Computed values

Ba3Cu4P4 (P-3m1), neutral P self-interstitial (P(i)), 33-atom cell by r2SCAN -> DOS within ~0.4 eV of EF 0.279 states/eV per atom
Hf2Ni12P7 (P-6), Zr replacing Hf (Zr(Hf)) (18-fold site), 1 in 4 by PET-MAD-S 1.6 (machine-learned potential) -> substitutional energy -0.46 eV
MnFe7 (P4/mmm), Cu replacing Mn (Cu(Mn)), 1 in 4 by PBEsol -> lattice parameter a 3.942 Å, lattice parameter c 5.569 Å, mean dopant–neighbour distance over the 8 closest atoms 2.437 Å, volume change per atom 0.227 %
LiBaSb (P63/mmc), Na replacing Li (Na(Li)), 1 in 8 by LDA -> substitutional energy 0.51 eV
Zr5In (Cmmm), (010) surface, 13.6 Å film by HISS -> DOS within ~0.2 eV of EF 1.138 states/eV per atom
CaIn2Ga2(100) (I4/mmm), 4.6 Å film by HSE06 -> calculated bandgap 0.00 eV
Zr2TiMoC4 (C2/m), neutral Ti vacancy, 32-atom cell by r2SCAN -> DOS within ~0.4 eV of EF 0.240 states/eV per atom
VGe2 (P6222) by BLYP -> DOS within ~0.4 eV of EF 0.536 states/eV per atom
BaRh2F12 (P-1), 2D sheet, 1 layer by LDA -> magnetic moment 0.27 μ_B/atom
Sr2Au4AgGa3 (C222), Sn substituting for Ga (4-fold site), 1 in 9 by PBEsol -> substitutional energy -0.28 eV
CdHgSSe (Pmn21), neutral S vacancy defect (Vac(S)), 32-atom cell by r²SCAN+D3(BJ)-ATM -> calculated width of the largest electronic gap close to EF 1.073 eV, calculated HOMO-LUMO energy gap ΔEHL 1.073 eV
La2YScO6 (Pm), neutral O vacancy defect (Vac(O)) (site 6 of 6), 30-atom cell, from the pure elements by r2SCAN -> defect formation enthalpy ΔHf 6.63 eV